First-principles data

When MoOCl4 adsorbed on α-cristobalite SiO2(101) with 4.9 single silanols per nm² (1.63 nm² cell) is calculated with HSE06-D3(BJ)//r2SCAN+rVV10 (remark: not checked against measurements), the molecular adsorption energy (negative if bound) is -1.00 eV.